Calculated properties

When Cs3NaNp3S8 (R-3m) is calculated with HSE06, the theoretical E_gap is 2.21 eV.